Simulation summary

B2NP (Cm, No. 8) / PBEsol / P–neighbour distance averaged over the 4 closest atoms 1.899 Å
Ga3AlAsP2Sb (Cm, No. 8) / PBE / P–neighbour distance averaged over the 4 closest atoms 2.434 Å